Calculated properties

rev-vdW-DF2 run on adsorbate-free Pt(111) surface, ordered monolayer of the phosphonic acid C18H39O3P (R-PO(OH)2 → RPO3* + H2, R = octadecyl), molecules packed at 3.75 per nm², 1 to a cell (remark: this kind of calculation missed its lab check) finished: coating thickness t (highest atom of the surface before coating to highest atom of the monolayer, H ignored) = 18.6 Å
rev-vdW-DF2 run on clean (001) surface of monoclinic ZrO2, ordered monolayer of the phosphonic acid C6H7O3P (R-PO(OH)2 → RPO3H* + H*, R = phenyl, H* on a surface anion), molecules packed at 2.48 per nm², 2 to a cell (remark: this kind of calculation missed its lab check; protons moved, so the layer isn't quite the equation's product; includes a rearrangement of the surface) finished: coating thickness t (highest atom of the surface before coating to highest atom of the monolayer, H ignored) = 5.3 Å
rev-vdW-DF2 run on hydroxylated alpha-Al2O3(1-102), 4.1 terminal OH nm⁻² and 4.1 bridging OH nm⁻², ordered monolayer of the aminosilane C10H17NSi (O-H* + R-SiMe2(NMe2) → O-SiMe2R* + HNMe2, R = phenyl), molecules packed at 2.05 per nm², 1 to a cell (remark: this kind of calculation missed its lab check) finished: coating thickness t (highest atom of the surface before coating to highest atom of the monolayer, H ignored) = 3.4 Å
rev-vdW-DF2 run on adsorbate-free W(110) surface, ordered monolayer of the carboxylic acid C8H8O2 (R-COOH → RCOO* + ½ H2, R = benzyl), molecules packed at 4.72 per nm², 2 to a cell (remark: this kind of calculation missed its lab check; a carboxylate has bent over, and binds through its carbon too) finished: coating thickness t (highest atom of the surface before coating to highest atom of the monolayer, H ignored) = 7.3 Å
rev-vdW-DF2 run on clean rutile TiO2 (110) surface, ordered monolayer of the sulfonic acid C8H18O3S (R-SO3H → RSO3* + H*, R = octyl, H* on a surface anion), molecules packed at 3.49 per nm², 2 to a cell (remark: this kind of calculation missed its lab check; sensitive to the slab's thickness) finished: coating thickness t (highest atom of the surface before coating to highest atom of the monolayer, H ignored) = 8.6 Å
rev-vdW-DF2 run on unfunctionalized MgO(100), ordered monolayer of the sulfonic acid C6H6O3S (R-SO3H → RSO3* + H*, R = phenyl, H* on a surface anion), molecules packed at 4.55 per nm², 2 to a cell (remark: this kind of calculation missed its lab check) finished: coating thickness t (highest atom of the surface before coating to highest atom of the monolayer, H ignored) = 7.0 Å
rev-vdW-DF2 run on bare AlN(10-10), ordered monolayer of the sulfonic acid C18H38O3S (R-SO3H → RSO3* + H*, R = octadecyl, H* on a surface anion), 4.32 molecules per nm², 2 per cell (remark: this kind of calculation missed its lab check) finished: coating thickness t (highest atom of the surface before coating to highest atom of the monolayer, H ignored) = 20.2 Å
rev-vdW-DF2 run on adsorbate-free Rh(111) surface, ordered monolayer of the phosphonic acid C4H11O3P (R-PO(OH)2 → RPO3H* + ½ H2, R = butyl), molecules packed at 3.22 per nm², 1 to a cell (remark: this kind of calculation missed its lab check) finished: coating thickness t (highest atom of the surface before coating to highest atom of the monolayer, H ignored) = 5.9 Å
rev-vdW-DF2 run on adsorbate-free Co(0001) surface, ordered monolayer of the carboxylic acid C7HF5O2 (R-COOH → RCOO* + ½ H2, R = pentafluorophenyl), molecules packed at 3.81 per nm², 2 to a cell (remark: this kind of calculation missed its lab check) finished: coating thickness t (highest atom of the surface before coating to highest atom of the monolayer, H ignored) = 8.3 Å
rev-vdW-DF2 run on bare Ta(110), ordered monolayer of the sulfonic acid C12H26O3S (R-SO3H → RSO3* + ½ H2, R = dodecyl), 4.35 molecules per nm², 1 per cell (remark: this kind of calculation missed its lab check) finished: coating thickness t (highest atom of the surface before coating to highest atom of the monolayer, H ignored) = 15.5 Å
rev-vdW-DF2 run on unfunctionalized TiN(100), ordered monolayer of the carboxylic acid C13H23F3O2 (R-COOH → RCOO* + ½ H2, R = 12,12,12-trifluorododecyl), molecules packed at 3.74 per nm², 1 to a cell (remark: this kind of calculation missed its lab check) finished: coating thickness t (highest atom of the surface before coating to highest atom of the monolayer, H ignored) = 14.1 Å
rev-vdW-DF2 run on bare θ-TaN(0001), ending in Ta, ordered monolayer of the carboxylic acid C9H18O2 (R-COOH → RCOO* + ½ H2, R = octyl), 4.48 molecules per nm², 1 per cell (remark: this kind of calculation missed its lab check; a carboxylate has bent over, and binds through its carbon too) finished: coating thickness t (highest atom of the surface before coating to highest atom of the monolayer, H ignored) = 9.8 Å
rev-vdW-DF2 run on bare RuO2(110), ordered monolayer of the sulfonic acid C8H18O3S (R-SO3H → RSO3* + H*, R = octyl, H* on a surface anion), 5.1 molecules per nm², 2 per cell (remark: this kind of calculation missed its lab check; r2SCAN+rVV10's magnetism here may be an artefact; not every molecule is bonded to the surface; protons moved, so the layer isn't quite the equation's product; without spin, though the layer may be magnetic) finished: coating thickness t (highest atom of the surface before coating to highest atom of the monolayer, H ignored) = 11.8 Å
rev-vdW-DF2 run on bare Al(111), ordered monolayer of the thiol C2H6S (R-SH → RS* + ½ H2, R = ethyl), 4.84 molecules per nm², 1 per cell (remark: this kind of calculation missed its lab check) finished: coating thickness t (highest atom of the surface before coating to highest atom of the monolayer, H ignored) = 4.3 Å
rev-vdW-DF2 run on unfunctionalized GaN(10-10), ordered monolayer of the amine C12H27N (R-NH2 → RNH2*, R = dodecyl), molecules packed at 3.04 per nm², 1 to a cell (remark: this kind of calculation missed its lab check; protons moved, so the layer isn't quite the equation's product) finished: coating thickness t (highest atom of the surface before coating to highest atom of the monolayer, H ignored) = 9.7 Å
rev-vdW-DF2 run on adsorbate-free Mo(110) surface, ordered monolayer of C6H6O (R-OH → RO* + ½ H2, R = phenyl), molecules packed at 4.77 per nm², 2 to a cell (remark: this kind of calculation missed its lab check) finished: coating thickness t (highest atom of the surface before coating to highest atom of the monolayer, H ignored) = 5.6 Å
rev-vdW-DF2 run on bare tetragonal SrTiO3(001), TiO2-ended, ordered monolayer of the amine C10H6F17N (R-NH2 → RNH2*, R = 1H,1H,2H,2H-perfluorodecyl), molecules packed at 1.65 per nm², 1 to a cell (remark: this kind of calculation missed its lab check) finished: coating thickness t (highest atom of the surface before coating to highest atom of the monolayer, H ignored) = 8.4 Å
rev-vdW-DF2 run on clean rutile GeO2 (110) surface, ordered monolayer of the carboxylic acid C5H10O2 (R-COOH → RCOO* + H*, R = butyl, H* on a surface anion), molecules packed at 3.74 per nm², 2 to a cell (remark: this kind of calculation missed its lab check; sensitive to the slab's thickness) finished: coating thickness t (highest atom of the surface before coating to highest atom of the monolayer, H ignored) = 4.8 Å
rev-vdW-DF2 run on adsorbate-free Ag(111) surface, ordered monolayer of the carboxylic acid C12H22O2 (R-COOH → RCOO* + ½ H2, R = undec-10-enyl), molecules packed at 5.56 per nm², 2 to a cell (remark: this kind of calculation missed its lab check) finished: coating thickness t (highest atom of the surface before coating to highest atom of the monolayer, H ignored) = 15.1 Å
rev-vdW-DF2 run on unfunctionalized NiAl(110), ordered monolayer of the carboxylic acid C11H5F17O2 (R-COOH → RCOO* + ½ H2, R = 1H,1H,2H,2H-perfluorodecyl), molecules packed at 2.47 per nm², 2 to a cell (remark: this kind of calculation missed its lab check) finished: coating thickness t (highest atom of the surface before coating to highest atom of the monolayer, H ignored) = 12.3 Å
rev-vdW-DF2 run on unfunctionalized RuAl(110), ordered monolayer of the phosphonic acid C10H6F17O3P (R-PO(OH)2 → RPO3H* + ½ H2, R = 1H,1H,2H,2H-perfluorodecyl), molecules packed at 3.19 per nm², 2 to a cell (remark: this kind of calculation missed its lab check; r2SCAN+rVV10's magnetism here may be an artefact) finished: coating thickness t (highest atom of the surface before coating to highest atom of the monolayer, H ignored) = 14.5 Å
rev-vdW-DF2 run on hydrogen-terminated germanium (100) 2×1 surface with one hydrogen atom on every dimer atom, ordered monolayer of the alkene C8H7F9 (Ge-H* + R-CH=CH2 → Ge-CH2CH2R*, R = 1H,1H,2H,2H-perfluorohexyl), molecules packed at 3.13 per nm², 2 to a cell (remark: this kind of calculation missed its lab check) finished: coating thickness t (highest atom of the surface before coating to highest atom of the monolayer, H ignored) = 9.1 Å
rev-vdW-DF2 run on adsorbate-free Cu(100) surface, ordered monolayer of the alcohol C8H18O (R-OH → RO* + ½ H2, R = octyl), molecules packed at 5.26 per nm², 2 to a cell (remark: this kind of calculation missed its lab check) finished: coating thickness t (highest atom of the surface before coating to highest atom of the monolayer, H ignored) = 10.0 Å
rev-vdW-DF2 run on hydroxylated monoclinic HfO2 (001) with a bridging OH coverage of 7.6 per nm², ordered monolayer of the aminosilane C14H16F17NSi (O-H* + R-SiMe2(NMe2) → O-SiMe2R* + HNMe2, R = 1H,1H,2H,2H-perfluorodecyl), molecules packed at 2.53 per nm², 2 to a cell (remark: this kind of calculation missed its lab check) finished: coating thickness t (highest atom of the surface before coating to highest atom of the monolayer, H ignored) = 12.3 Å